* PbSrPBr (R3m): r²SCAN mass density 5.306 g/cm3, mean nearest-neighbour (NN) spacing 2.956 angstrom, lattice parameter along the a axis 4.268 angstrom, lattice parameter c 24.14 angstrom, Pb-site bond length averaged over the 6 nearest neighbours 3.356 angstrom
* TiWMn₄ (P-3m1): PBEsol mass density 10.34 g/cm3, mean nearest-neighbour (NN) spacing 2.432 angstrom, lattice parameter along the a axis 4.669 angstrom, lattice parameter c 7.680 angstrom, W-site bond length averaged over the 16 nearest neighbours 2.769 angstrom
* ordered Sr₀.₅Ca₀.₅Lu₂O₄ (Amm2): r²SCAN mass density 8.206 g/cm3, mean nearest-neighbour (NN) spacing 2.227 angstrom, lattice parameter along the a axis 10.89 angstrom, b-axis lattice constant 3.272 angstrom, lattice parameter c 10.85 angstrom, Lu-site bond length averaged over the 6 nearest neighbours 2.252 angstrom
* RbMg₄As₃ (P4/mmm): HSE06 mass density 3.213 g/cm3, mean nearest-neighbour (NN) spacing 2.791 angstrom, lattice parameter along the a axis 4.457 angstrom, lattice parameter c 10.60 angstrom, avg. 1NN shell distance (As site) 2.702 angstrom
* LaLu₅IrS₂ (Amm2): r²SCAN mass density 10.11 g/cm3, mean nearest-neighbour (NN) spacing 2.787 angstrom, lattice parameter along the a axis 3.946 angstrom, b-axis lattice constant 14.66 angstrom, lattice parameter c 7.215 angstrom, S-site bond length averaged over the 9 nearest neighbours 3.089 angstrom
* ordered Hg₀.₅Zn₀.₅Se (Cm): PBEsol mass density 6.882 g/cm3, mean nearest-neighbour (NN) spacing 2.499 angstrom
* Cs₂PbBr₄ (C2/m): HSE06 mass density 4.528 g/cm3, mean nearest-neighbour (NN) spacing 3.228 angstrom, lattice parameter along the a axis 14.43 angstrom, b-axis lattice constant 4.649 angstrom, lattice parameter c 9.600 angstrom, β (conventional cell) 115.4 deg
* Pd₅Sn (C2/m): r²SCAN mass density 11.50 g/cm3, mean nearest-neighbour (NN) spacing 2.790 angstrom, lattice parameter along the a axis 4.852 angstrom, b-axis lattice constant 8.494 angstrom, lattice parameter c 4.813 angstrom, β (conventional cell) 108.6 deg